Within rev-vdW-DF2//r2SCAN+rVV10, the reaction Mo(PhEt)2 → Mo(PhEt)* + PhEt* (Mo(PhEt)2 = bis(ethylbenzene)molybdenum) on pristine Pt(111) (cell footprint 1.07 nm²) (remark: r2SCAN+rVV10 missed its lab check on barriers; a structure isn't fully relaxed; from a constrained structure, not a true saddle; its electronic state is in doubt) is found to have a TS energy relative to separated reactants of -2.26 eV.
Within optB88-vdW//r2SCAN+rVV10, the reaction HfCp(OMe)3 → C8H13HfO3* + H* (by C-H scission; HfCp(OMe)3 = (cyclopentadienyl)trimethoxohafnium) at a full inhibitor layer of (dimethylamino)trimethylsilane (bound by SiMe3(NMe2) → SiC5H14N* + ½ H2; 2.0 per nm²) on bare W(110) (1.48 nm² cell) (remark: not checked against measurements; the inhibitors move aside, over an unknown barrier) is found to have a TS energy relative to separated reactants of 0.23 eV, an activation energy from the adsorbed state of 1.15 eV, an ETS(inhibited) − ETS(uninhibited), each at its best site of 2.67 eV and an adsorbed-product state energy with respect to the isolated reactants of -1.00 eV.
The reaction [CH2O3S]H* + RuO4 → [CH2O3S]ORuO2(OH)* at a full inhibitor layer of methanesulfonic acid (bound by MeSO3H → CH3SO3* + ½ H2; 5.7 per nm²) on bare Ru(0001) (1.57 nm² cell) was studied in rev-vdW-DF2//r2SCAN+rVV10 (remark: not checked against measurements), where its TS energy relative to separated reactants equals -0.06 eV and its adsorbed-product state energy with respect to the isolated reactants equals -1.57 eV.
The reaction Si-O + H2S → Si-SH + H-O of one molecule with one Si-O bond in amorphous SiO2 network (for one representative 1.62 Å Si–O bond, attacked Si coordinated by 4 O, leaving O by 2 Si, Si–O–Si angle 142°) was studied in rev-vdW-DF2 on r2SCAN+rVV10 geometries (remark: barely checked against measurements; a learned potential made the glass; probably about 0.2 eV too low, to judge by coupled cluster on molecules), where its relative TS energy ΔETS (w.r.t. the gas-phase reactant and guest-free glass) equals 1.82 eV and its barrier to reaction from the molecule's energetically most favourable state beside the bond equals 2.07 eV.